When the (101) surface plane of MgGa2Te4 (I-42m) (film thickness 21.4 Å) is calculated with MACE-MPA-0 (machine-learned potential), the surface energy σ is 0.23 J m⁻².
We ran r2SCAN+D4 on AgInS2 (Pna21) and found that its formation energy is -0.63 eV atom⁻¹.
We ran PET-OMat-S (machine-learned potential) on a Re_Mo center (site 1 of 2) in delta-MoN (P63mc) (substituted fraction x = 1/16) and found that its substitution energy E_sub is 1.55 eV.
When a two-dimensional structure of ZrSn2Se6 (P-31m) (2-layer slab) is calculated with HSE06+D3, the electron affinity χ is 5.63 eV.
When VWIrRh5 (Amm2) is calculated with MS-B86bl, the theoretical E_g is 0.00 eV.
We ran r²SCAN on Rb2SiS3 (C2/m) and found that its cell length a is 13.34 angstrom, its unit-cell edge length b is 6.896 angstrom and its c-axis length is 9.615 angstrom.
We ran r²SCAN on a neutral V_Al center (6-fold site) in Sr5Al5Sn (P-6m2) (44-atom host supercell) and found that its mean outward displacement of first-shell atoms from the defect site is 0.008 angstrom and its largest displacement magnitude among host-lattice atoms is 0.367 angstrom.
We ran r²SCAN on Fe5Ag4Ni (Pmmm) and found that its net spin moment is 1.55 μB per atom.
When a neutral Sc-on-Y antisite in YScAgIn (F-43m) (32-atom cell, from the pure elements) is calculated with r²SCAN, the formation enthalpy is 0.15 eV.
When a slab cut parallel to the (100) plane of LaPdSb2 (≈9 Å thick, Sb → Sn substitution at the outermost Sb sites) is calculated with HSE, the work function is 3.59 eV.
When D019 WIr3 is calculated with optB88-vdW, the theoretical E_g is 0.00 eV.
We ran r²SCAN on a Bi_Ge center (site 7 of 7) in SnSi6Ge7 (Cm) (substituted fraction x = 1/21) (remark: doubtful) and found that its substitution energy E_sub is 1.70 eV.
When the (001) surface plane of Ti5Nb2 (C2/c) (film thickness 8.0 Å) is calculated with r²SCAN, the mean nearest-neighbour distance is 2.648 angstrom, the z_max − z_min of the slab's atomic positions is 7.598 angstrom and the minimum nearest-neighbour distance is 2.551 angstrom.
We ran HSE06+D3(BJ) on a two-dimensional structure of ordered GaSe0.5S0.5 (Pm) (1 ML) and found that its theoretical E_g is 3.11 eV.
We ran mBEEF on the (11-20) surface plane of MgScS2 (R-3m) (film thickness 9.0 Å) and found that its electronic DOS in a window of about ±0.2 eV centered on the Fermi energy is 0.563 states/eV per atom.
When the (010) surface of Fe5NiAl6 (Cmmm) (18.1 Å film) is calculated with GGA-PBEsol, the theoretical E_g is 0.00 eV.
When ordered CsFe2Sb0.5P1.5 (Amm2) is calculated with WC, the electronic DOS in a window of about ±0.4 eV centered on the Fermi energy is 0.980 states/eV per atom.
We ran BLYP on the (001) surface plane of V2MoGe6 (C222) (film thickness 19.7 Å) and found that its work function is 3.79 eV.
We ran HSE on a (11-20) film of MgSc2Au4In (about 12 Å thick ({110} on the underlying cubic axes), with Sn for the outermost In) and found that its work function is 3.97 eV.
We ran r²SCAN on a Ge_Ga center (site 3 of 3) in ordered In0.625Ga0.375Sb (P1) (substituted fraction x = 1/6) (remark: doubtful) and found that its substitution energy E_sub is 1.07 eV.
When a neutral V_Hf center (11-fold site) in Hf5Sb3 (Fmmm) (32-atom host supercell) is calculated with HSE, the electronic DOS in a window of about ±0.4 eV centered on the Fermi energy is 0.418 states/eV per atom.
We ran HISS on the (11-20) surface plane of Li3CuCl4 (R3m) (film thickness 3.8 Å) and found that its electron affinity χ is 1.93 eV.
When a two-dimensional structure of PdSe6I2 (P-1) (3-layer slab) is calculated with r2SCAN+D3(BJ)-ATM (remark: doubtful), the hole effective mass (harmonic mean over directions) is 1.187 mₑ.
When the (11-20) surface plane of RhNiCu2 (R-3m) (film thickness 6.4 Å) is calculated with GGA-PBEsol, the electronic DOS in a window of about ±0.2 eV centered on the Fermi energy is 1.251 states/eV per atom, the spin polarisation near the Fermi level is -27.34 % and the maximum local spin moment is 0.496 μB.
When a neutral V_Ga center (5-fold site) in La2CuZn4Ga3 (P-4m2) (30-site supercell, all Δμ = 0 relative to the elemental phases) is calculated with PET-MAD-S 1.6 (machine-learned potential), the formation enthalpy is 1.42 eV.
We ran HSE on a Hf_Ti center in B19 TiAu martensite (substituted fraction x = 1/16) and found that its electronic DOS in a window of about ±0.4 eV centered on the Fermi energy is 0.529 states/eV per atom, its spin polarisation near the Fermi level is -3.64 %, its M_tot per cell is 20.55 μB and its maximum local spin moment is 1.228 μB.
When the (110) surface plane of Y2SbTe (P4/mmm) (film thickness 15.3 Å) is calculated with PET-OMAD-S (machine-learned potential), the surface energy σ is 0.52 J m⁻².
We ran r2SCAN+SOC on the (110) surface plane of Fr3Bi (Fm-3m) (film thickness 13.3 Å) and found that its work function is 1.96 eV.
When an Au_Pd center in Pd2B (Pnnm) (substituted fraction x = 1/16) is calculated with vdW-DF-cx (remark: doubtful: it includes the strain energy of another functional's geometry), the substitution energy E_sub is 1.03 eV.
We ran GAM on a Se_Br center (next to 2 Be) in CsBeBr3 (Cmc21) (substituted fraction x = 1/18) (remark: doubtful: it includes the strain energy of another functional's geometry) and found that its substitution energy E_sub is 2.04 eV.
When the (100) surface plane of FrCuO2 (Cmcm) (film thickness 8.2 Å) is calculated with GGA-PBEsol, the surface energy σ is 0.20 J m⁻².
We ran GGA-PBEsol on SrIrCoO6 (P312) and found that its electronic DOS in a window of about ±0.4 eV centered on the Fermi energy is 0.711 states/eV per atom.